Calculated properties

Task: estimate the r2SCAN result for AlFe4W (F-43m).
Answer: magnetisation 1.30 T and spin polarisation at Fermi level 15 %

Q: What does r2SCAN give for ZnRb2CsF6 (P21/c)?
A: The magnetisation is 0.060 T and the spin polarisation at Fermi level is -100 %.

Q: What does r2SCAN give for Np2MnN3 (Immm)?
A: The magnetisation is 0.58 T and the spin polarisation at Fermi level is 75 %.

Task: estimate the r2SCAN result for Co2FeHfB (P4/mmm).
Answer: magnetisation 0.29 T and spin polarisation at Fermi level 28 %